DFT results

YSc2InN4 [Pmmm] by r²SCAN → longest Y–X distance (X = first-shell neighbor) 2.350 angstrom
YScO4 [Cm], at 3 GPa by HSE → longest Y–X distance (X = first-shell neighbor) 2.358 angstrom, (V − V_0)/V_0 -1.669 %
beta-Y2Si2O7 [C2/m], -1% biaxial strain in the (001) plane by r²SCAN → longest Y–X distance (X = first-shell neighbor) 2.300 angstrom, strain component in the direction normal to (001) 1.144 %
YPb₂ [Cmcm], biaxial ε_∥ = -1.5%, (100) plane by r²SCAN → longest Y–X distance (X = first-shell neighbor) 3.884 angstrom
CaYC₄ [Cmmm], uniaxially strained by +1% along [001] by r²SCAN → longest Y–X distance (X = first-shell neighbor) 2.741 angstrom, mean transverse strain ε_trans -0.118 %
YGaAl3N5 [Imm2] by r²SCAN → longest Y–X distance (X = first-shell neighbor) 2.205 angstrom
Y₂O₃ [Pbcn], at 15 GPa by r²SCAN → longest Y–X distance (X = first-shell neighbor) 2.334 angstrom, (V − V_0)/V_0 -7.768 %
Y2Ag2Se3S [Cm], at 6 GPa by r²SCAN → longest Y–X distance (X = first-shell neighbor) 2.834 angstrom, (V − V_0)/V_0 -11.04 %
LaYO₄ [P1], biaxial ε_∥ = +1.5%, (010) plane by r²SCAN → longest Y–X distance (X = first-shell neighbor) 2.497 angstrom, strain component in the direction normal to (010) -1.170 %
Na₂AcYS₄ [P2/m], at 1.5 GPa by HSE → longest Y–X distance (X = first-shell neighbor) 2.787 angstrom, (V − V_0)/V_0 -3.420 %
YGe₃ [Cmcm], uniaxially strained by +1% along [010] by r²SCAN → longest Y–X distance (X = first-shell neighbor) 3.283 angstrom, mean transverse strain ε_trans -0.211 %
YAlO3 [Imma] by r²SCAN → longest Y–X distance (X = first-shell neighbor) 2.340 angstrom